DFT results

We ran rev-vdW-DF2//r2SCAN+rVV10 on bis(ethylcyclopentadienyl)ruthenium adsorbed on a full inhibitor layer of isopropanol (bound by iPrOH → C3H7O* + ½ H2; 5.0 per nm²) on TiN (100), bare (1.78 nm² cell) (remark: not checked against measurements; its electronic state is in doubt) and found that its non-dissociative adsorption energy (negative if bound) is -0.51 eV.
We ran r2SCAN+rVV10 on HfCl4 adsorbed on a full inhibitor layer of acetylacetone (enol) (bound by Hacac → C5H7O2* + ½ H2; 2.4 per nm²), less one molecule per cell, on Pt (111), bare (1.67 nm² cell) (remark: not checked against measurements) and found that its non-dissociative adsorption energy (negative if bound) is -2.15 eV.
When HfCl4 adsorbed on a full inhibitor layer of bis(dimethylamino)dimethylsilane (bound by SiMe2(NMe2)2 + H* → SiC4H12N* + C2H7N; 2.0 per nm²) on β-Si3N4(0001) with 6.0 OH and 6.0 NH per nm² (1.50 nm² cell) is calculated with HSE06-D3(BJ)//r2SCAN+rVV10 (remark: not checked against measurements; the slab has a lower form), the non-dissociative adsorption energy (negative if bound) is -0.88 eV.
We ran optB88-vdW//r2SCAN+rVV10 on tetrakis(dimethylamido)hafnium adsorbed on a full inhibitor layer of aniline (bound by aniline → C6H6N* + H*; 4.5 per nm²) on clean (001) surface of C54-type TiSi2 (1.57 nm² cell) (remark: not checked against measurements; the slab has a lower form) and found that its non-dissociative adsorption energy (negative if bound) is -0.83 eV.
When TiCl4 adsorbed on a full inhibitor layer of butanethiol (bound by BuSH → C4H9S* + ½ H2; 5.7 per nm²), less one molecule per cell, on Ru (0001), bare (1.57 nm² cell) is calculated with r2SCAN+rVV10 (remark: not checked against measurements; it binds more strongly between the inhibitors; the adsorbed precursor is ionized, so this holds only at about one per cell), the non-dissociative adsorption energy (negative if bound) is -1.08 eV.
We ran r2SCAN+rVV10 on bis(ethylbenzene)molybdenum adsorbed on a full inhibitor layer of (dimethylamino)trimethylsilane (bound by SiMe3(NMe2) → SiC5H14N* + ½ H2; 2.0 per nm²) on W (110), bare (1.48 nm² cell) (remark: not checked against measurements; a structure isn't fully relaxed) and found that its non-dissociative adsorption energy (negative if bound) is -0.77 eV.
We ran r2SCAN+rVV10 on bis(ethylcyclopentadienyl)ruthenium adsorbed on a full inhibitor layer of acetylacetone (enol) (bound by Hacac + OH* → C5H7O2* + H2O; 2.8 per nm²) on model of the native oxide film on cobalt, wurtzite CoO(0001) with bridging OH at a surface density of 5.7 nm⁻² (1.40 nm² cell) (remark: not checked against measurements) and found that its non-dissociative adsorption energy (negative if bound) is -0.81 eV.
When MoCl5 adsorbed on a full inhibitor layer of ethanethiol (bound by EtSH + OH* → C2H5S* + H2O; 4.5 per nm²), less one molecule per cell, on a-Al2O3 slab with 7.2 surface OH per nm² (1.11 nm² cell) is calculated with rev-vdW-DF2//r2SCAN+rVV10 (remark: not checked against measurements; one patch of a glass that a learned potential made; the slab has a lower form), the non-dissociative adsorption energy (negative if bound) is -1.29 eV.